DFT results

the aqueous cleavage of the Si-Si bond of SiF3-Si(SiH3)3 (a cluster model of silicon) by OH⁻, 3 further explicit waters, etchant at 1 mol/L, associative path by LC-ωPBE-D3(BJ)/SMD//B3LYP-D4 (remark: this method missed its lab check; no saddle was found, so a constrained structure stands in for it; in ωB97M-V/SMD it lies below a neighboring minimum, so is no barrier from that side) → Gibbs energy of the first transition state relative to the separated reactants (Si-O forms and H transfer, 25 °C) 37.9 kJ/mol
aqueous-phase Si–N bond breaking by NH3 in silicon nitride modeled by the Si(NH2)2F-NHSiH3 cluster, plus 3 explicit H2O, etchant conc. 1 M, proceeding associatively by PBE0-D3(BJ)/SMD//B3LYP-D4 (remark: this method missed its lab check; the vibrations don't confirm a saddle) → Gibbs energy of the first transition state relative to the separated reactants (Si-O forms and H transfer, 25 °C) 46.2 kJ/mol
the aqueous cleavage of the Si-N bond of SiF3-NHSiH3 (a cluster model of silicon nitride) by F⁻, 3 further explicit waters, etchant at 1 mol/L, associative path by DLPNO-CCSD(T)/CBS//B3LYP-D4 plus ωB97M-V/SMD solvation (remark: this method missed its lab check; in ωB97M-V/SMD it lies below a neighboring minimum, so is no barrier from that side; the vibrations don't confirm a saddle) → Gibbs energy of the first transition state relative to the separated reactants (Si-F forms, 25 °C) 21.8 kJ/mol
aqueous cleavage of the Si-Si bond of Si(OSiH3)(SiH3)(OH)-SiH3 (a cluster model of silicon with oxygen) by water, pure water, 3 explicit water molecules added, via the associative pathway by PBE0-D3(BJ)/SMD//B3LYP-D4 (remark: this method missed its lab check; in ωB97M-V/SMD it lies below a neighboring minimum, so is no barrier from that side) → Gibbs energy of the first transition state relative to the separated reactants (Si-O forms and 2 H transfers, 25 °C) 74.9 kJ/mol, Gibbs energy of the third transition state relative to the separated reactants (H transfer, 25 °C) 64.7 kJ/mol